Calculated properties

SCAN run on Hf3TaC4 (space group P4/mmm) finished: volume = 11.9 Å3/atom
rMS-RPBEl run on tetragonal Sc3In2Al (space group P4/mmm) finished: volume = 21.7 Å3/atom